2×1-reconstructed Si(001), otherwise H-terminated, reaction GeH4(g) → GeH3* + H* (dissociative adsorption) at the two atoms of one dimer (bare Si and bare Si), surface cell area 2.36 nm² by transition-state theory on rev-vdW-DF2//r2SCAN+rVV10 (remark: r2SCAN+rVV10 missed its lab check on barriers) -> log10 of the rate in s⁻¹ per unoccupied site for gas-phase reactant at 1 Torr crossing the barrier at 400 °C 2.1, log10 of the rate in s⁻¹ per unoccupied site for gas-phase reactant at 1 Torr crossing the barrier at 600 °C 2.4, log10 of the rate in s⁻¹ per unoccupied site for gas-phase reactant at 1 Torr crossing the barrier at 800 °C 2.5, log10 of the rate in s⁻¹ per unoccupied site for gas-phase reactant at 1 Torr crossing the barrier at 1000 °C 2.7, log10 k (s⁻¹) for barrier crossing from the adsorbed state, 400 °C 9.6, log10 k (s⁻¹) for barrier crossing from the adsorbed state, 600 °C 10.2
α-cristobalite SiO2(101) with 4.9 single silanols per nm², reaction O-H* + Si2H6 → O-SiH2(SiH3)* + H2 (first ligand exchange), 1.63 nm² cell by transition-state theory on HSE06-D3(BJ)//r2SCAN+rVV10 (remark: r2SCAN+rVV10 missed its lab check on barriers) -> log10 of the gas-surface reaction rate per available site (s⁻¹) at a reactant partial pressure of 1 Torr and 100 °C -15.1, log10 of the gas-surface reaction rate per available site (s⁻¹) at a reactant partial pressure of 1 Torr and 200 °C -11.6, log10 of the gas-surface reaction rate per available site (s⁻¹) at a reactant partial pressure of 1 Torr and 300 °C -9.3, log10 of the gas-surface reaction rate per available site (s⁻¹) at a reactant partial pressure of 1 Torr and 400 °C -7.7, log10 k for the surface reaction of the adsorbed reactant (k in s⁻¹, 100 °C) -10.0, log10 k for the surface reaction of the adsorbed reactant (k in s⁻¹, 200 °C) -5.5